Calculated properties

Tl₂TiCl₅ (P4/mmm); r2SCAN linear response; magnon bandwidth by linear response 37 meV; Curie-Weiss temperature by linear response -70 K; magnon speed by linear response 26.6 km/s
SrFe₂O₄ (R32); r2SCAN linear response; magnon bandwidth by linear response 193 meV; Curie-Weiss temperature by linear response -1615 K; magnon speed by linear response 68.5 km/s
LaAc₃Fe₄O₁₂ (Pm); r2SCAN linear response; magnon bandwidth by linear response 109 meV; Curie-Weiss temperature by linear response -864 K; magnon speed by linear response 39.2 km/s
Ca₃CuO₂F₄ (P4/mmm); r2SCAN linear response; magnon bandwidth by linear response 567 meV; Curie-Weiss temperature by linear response -335 K; magnon speed by linear response 151.1 km/s